crystal  method  specific interfacial energy [J/m2]
Ta$_{3}$Sn in contact with AlGaN$_{2}$ (0001)  r²SCAN  0.43
W$_{2}$B in contact with ZnO (000-1)  r²SCAN  1.35